First-principles data

| Formula | System | Functional | Remark | Position of the vertical 0 → -1 level above the top of the valence band of Al0.25Ga0.75N [eV] | Relaxation energy after the vertical transition from charge 0 to -1 [eV] | ΔQ (0/-1) [amu^½ Å] |
|---|---|---|---|---|---|---|
| Al on Si's site near the interface of Si3N4 on the polar faces of Al0.25Ga0.75N | 2.6 Å into the amorphous Si3N4 from interface 1, the metal face, (0001), of Al0.25Ga0.75N against Si3N4, at a site bonded to 4 N | HSE | one site in one model; a metastable level; the glass itself may hold the carrier; the defect moves or rebonds away from this site; this method missed its lab check | 1.89 | 0.94 | 1.7 |